Computed values

Compound & Space group & System & Theory & Remark & Result \\
\hline
orthorhombic RhSi & Pnma & jump of one matrix rhodium atom into an adjacent vacant rhodium site, 2.84 Å hop along (-0.5, 0, -0.1) in fractional coordinates & DFT (PBEsol) & not checked against measurements & forward hop barrier 2.64 eV \\
trigonal Pd₂Al₃ & P3̄m1 & jump of one matrix aluminum atom into an adjacent vacant aluminum site, initial site Al 1a, final site Al 2d, hop distance 3.05 Å, jump vector [0.33, 0.67, -0.35] in crystal coordinates & RPBE & not checked against measurements & forward hop barrier 0.61 eV; reverse migration barrier 0.97 eV \\
hexagonal Ru & P6₃/mmc & hop of a single Hf impurity into an adjacent Ru vacancy, 2.64 Å hop along (0.33, 0.67, 0.5) in fractional coordinates & r2SCAN meta-GGA & not checked against measurements & forward hop barrier 0.64 eV \\
tetragonal Ta₂Si & I4/mcm & jump of one matrix tantalum atom into an adjacent vacant tantalum site, 2.85 Å hop along (0.33, -0.33, 0) in fractional coordinates & r2SCAN meta-GGA & not checked against measurements & forward hop barrier 1.49 eV \\